At the HSE06@PBE level, zinc silicon nitride (space group R-3m) (+1.6% (0001) biaxial strain) shows a calculated direct gap E<sub>g</sub>,dir of 4.026 eV.